Simulation summary

Task: estimate the r2SCAN+rVV10 result for the reaction Si-O + NH3 → Si-NH2 + H-O of one molecule with one Si-O bond in TiSi2O6 (amorphous) (at one 1.64 Å bond picked for a low transition state, with the attacked Si bonded to 4 O, and the leaving O to 1 Si and 1 Ti at an angle of 140° to the bond, with the molecule beside it, before it reacts) (remark: a learned potential made the glass; other bonds change too).
Answer: Bader charge of the attacked Si 3.25 e, Bader charge of the leaving O -1.40 e, Bader charge of the molecule's N -1.25 e and Bader charge of the transferred H 0.44 e

Task: estimate the r2SCAN+rVV10 result for the reaction Si-O + NH3 → Si-NH2 + H-O of one molecule with one Si-O bond in amorphous Y2Si2O7 (at one 1.65 Å bond picked for a low product, with the attacked Si bonded to 4 O, and the leaving O to 1 Si and 2 Y at angles of 92° and 122° to the bond, before the molecule comes) (remark: a learned potential made the glass).
Answer: Bader charge of the attacked Si 3.20 e and Bader charge of the leaving O -1.57 e

Task: estimate the r2SCAN+rVV10 result for the reaction Si-O + NH3 → Si-NH2 + H-O of one molecule with one Si-O bond in Zn2SiO4 (amorphous) (at one 1.64 Å bond picked as typical, with the attacked Si bonded to 4 O, and the leaving O to 1 Si and 2 Zn at angles of 121° and 125° to the bond, with the molecule beside it, before it reacts) (remark: a learned potential made the glass; other bonds change too).
Answer: Bader charge of the attacked Si 3.22 e, Bader charge of the leaving O -1.49 e, Bader charge of the molecule's N -1.34 e and Bader charge of the transferred H 0.46 e

Task: estimate the r2SCAN+rVV10 result for the reaction Si-O + H2 → Si-H + H-O of one molecule with one Si-O bond in amorphous ZrSiO4 (at one 1.61 Å bond picked for a low transition state, with the attacked Si bonded to 4 O, and the leaving O to 1 Si and 1 Zr at an angle of 126° to the bond, before the molecule comes) (remark: a learned potential made the glass).
Answer: Bader charge of the attacked Si 3.23 e and Bader charge of the leaving O -1.47 e